Calculated properties

According to r2SCAN+rVV10, Ca3RhGa3Ge2 (P-62m) has a formation energy per atom of -0.67 eV atom⁻¹.
At the WC level, BaScCuSe3 (Cmcm) (remark: doubtful: it includes the strain energy of another functional's geometry) shows a formation energy per atom of -1.58 eV atom⁻¹.
According to PET-OMat-S (machine-learned potential), LaScHfPt2 (I-4m2) has a G_H of 23.70 GPa, a modulus of elasticity (Hill average) of 66.05 GPa, a C11 of 151.6 GPa, a C12 of 77.50 GPa, a C13 of 87.90 GPa and a C33 of 124.0 GPa.
At the MS2 level, Cs2KRbCa4Bi4 (I4mm) (remark: doubtful: it includes the strain energy of another functional's geometry) shows an energy relative to the composition-weighted average of CsRbCa2Bi2 and CsKCa2Bi2 in their P4mm forms of 0.101 meV/atom.
According to r²SCAN, the (100) facet of layered perovskite Sr2RuO4 (film 7.7 angstroms in thickness) has an electron work function of 3.12 eV.
At the vdW-DF-cx level, a neutral missing O atom (site 9 of 9) in YZr4O9 (P1) (simulation box of 28 atoms) shows a DOS within ~0.4 eV of E_F of 0.187 states/eV per atom.
At the HISS level, the (100) facet of BaPdInSn2 (I4mm) (film 4.8 angstroms in thickness) (remark: doubtful: it includes the strain energy of another functional's geometry) shows a surface formation energy of 0.68 J/m^2.
At the mBEEF level, CdAlSbSe (R3m) (remark: doubtful: it includes the strain energy of another functional's geometry) shows a formation energy per atom of -0.52 eV atom⁻¹.